[DFT (r2SCAN)] rhombohedral MoLiC2 in R-3m, No. 166: density of electronic states g(E) within roughly 0.2 eV on either side of the Fermi level = 0.333 states/eV per atom, Fermi velocity averaged over the Fermi surface = 4.605 10⁵ m/s
[rev-vdW-DF2] trigonal W2S3Se in P3m1, No. 156, neutral selenium-on-tungsten antisite (next to 3 S and 3 Se), 24-atom cell, from the pure elements: formation energy E_f = 5.71 eV
[RPBE] rock-salt TiN in Fm-3m, neutral O interstitial, 32-atom cell: density of electronic states g(E) within roughly 0.4 eV on either side of the Fermi level = 0.427 states/eV per atom
[DFT (r2SCAN)] hexagonal WNbSe2Te2 in P-6m2, No. 187, neutral vacant tungsten site, 24-atom cell, from the pure elements (remark: doubtful: it includes the strain energy of another functional's geometry): formation energy E_f = 2.35 eV
[DFT-PBE] (11-20)-oriented CoPdO2 delafossite surface, 7.0 Å film: E_surf = 1.55 J/m²
[AM05] (100)-oriented orthorhombic PdPtSi2 surface in Pmn2_1, No. 31, 8.8 Å film (remark: doubtful: it includes the strain energy of another functional's geometry): E_surf = 1.64 J/m²
[DFT-PBEsol] (010)-oriented orthorhombic NiPtGe2 surface in Pmc2_1, No. 26, 11.9 Å film: E_surf = 1.92 J/m²
[PW91] o-HfO2 in Pca2_1, No. 29 (remark: doubtful: it includes the strain energy of another functional's geometry): E_form = -3.50 eV atom⁻¹ [observed: HfO2 (monoclinic, P21/c): formation enthalpy = -3.8457 eV/atom (298 K)]